Calculated properties

* Lu-substituted wurtzite AlN (4.17% cation-site substitution), 0 GPa, Al46Lu2N48 quasirandom supercell, single configuration: PBEsol (remark: not checked against measurements) lattice parameter a 3.137 Å, unit-cell edge c 5.004 Å
* perovskite SrTiO3 with 4 Zr for Ti in 8 formula units, one quasi-random cell, stress-free, space group Cc, pseudocubic axes a ≤ b ≤ c: LDA (remark: not checked against measurements) lattice parameter a 3.939 Å, b-axis length 3.972 Å, cell parameter along the c axis 3.972 Å, cell volume per formula unit 62.16 Å^3, average M–X–M angle between connected octahedra 161.6 °, maximum deviation of the cell angles from 90° 0.2 °
* Pca2₁ Hf0.5Zr0.5O2 with 12.5% Fe on cation sites, compensated by vacancies on 3.12% of O sites, 0 GPa, Hf14Zr14Fe4O62 quasirandom supercell, single configuration: HSE06 (remark: not checked against measurements) lattice parameter a 5.257 Å, b-axis lattice constant 5.028 Å, unit-cell edge c 5.073 Å
* B-substituted wurtzite Al0.67Sc0.33N (12.5% cation-site substitution), 0 GPa, Al26Sc16B6N48 quasirandom supercell, single configuration: LDA (remark: not checked against measurements) lattice parameter a 3.224 Å, unit-cell edge c 4.799 Å